crystal & system & method & remark & W 4f7/2 binding energy (referenced to the Fermi level, calibrated to one measured line) [eV] & ΔBE(W 4f7/2) vs. the substrate peak [eV] & initial-state term of ΔE$_B$(W 4f7/2) relative to the substrate line [eV] & final-state (screening) contribution to the W 4f7/2 binding energy shift from the substrate line [eV] \\
\hline
clean W(110) surface & surface W atom (bonded to 10 W, and to N and Sn of the adsorbate; 0.1 Å above the adsorbate-free surface's top heavy atom; one of 3 alike) beside reacted Sn(NMe2)4 (split into C4H12N2Sn (on W) and 2 × C2H6N (on W)), θ = 0.88 nm⁻² & r2SCAN ΔSCF on r2SCAN+rVV10 geometries & its lab check passed, but had no case like this; other products may be lower & 31.28 & -0.11 & 0.04 & -0.15 \\